Computed values

crystal, system, method, remark, result
a-SiO2 with 4.1 surface OH sites per nm², "etch step (*O)2SiF2 + CF4(g) → (*O)SiF3 + *OCF3 (CF4 breaking the Si-O back bond; once the site has reacted with 1 HF), Si center, neighbors before reaction F (1.57 Å), F (1.58 Å), O (1.60 Å) and O (1.61 Å), scission of the 1.61 Å bond, 1.45 nm² cell", rev-vdW-DF2//r2SCAN+rVV10, "r2SCAN+rVV10 missed its lab check on barriers; one patch of a glass that a learned potential made; one site of one small amorphous model; the surface is metastable, as it has a lower form", ΔE‡ relative to the adsorbed reactants 2.79 eV; transition-state energy relative to the separated reactants 2.56 eV; reverse activation barrier 2.92 eV; overall activation barrier ΔE‡ (largest uphill difference between any state and a subsequent one) 2.79 eV
"(2×1) Si(100) with F on every dimer atom, one each", "etch step F(g) → F (on its neighbour Si), with the surface's Si-Si parted (the first reaction of F• near the Si-Si back bond of (*Si)2(*SiF)SiF), in-plane supercell area: 1.18 nm2", r2SCAN+rVV10, this method missed its lab check on barriers; another bond may react more easily; no saddle was found; semilocal DFT tends to lower or remove radicals' barriers, "forward activation energy, relative to the initial state (IS) 0.00 eV"